Au2GeSeS2 in Cmc21 was studied in r2SCAN+rVV10, where its computed band gap equals 1.18 eV.